Si(100)-p(2×2) (clean, buckled dimers), surface Si atom (bonded to 2 Si, and to F and N of the adsorbate; 0.4 Å below the adsorbate-free surface's top heavy atom) beside reacted NF3 (split into N (on Si) and 3 × F (on Si)), coverage 0.85 × 10¹⁴ cm⁻² by r²SCAN on r²SCAN+rVV10 geometries (remark: other products may be lower) -> Bader atomic charge q(Si) in the electronic ground state 1.40 e, Si Bader charge (core-hole state, incl. hole charge) 0.81 e
CdS (space group P63mc, No. 186), 1/3[-1-123](11-22) slip, cut between adjacent atomic planes with a spacing of 1.34 Å by r²SCAN -> modulus of the Burgers vector for this slip 7.944 angstrom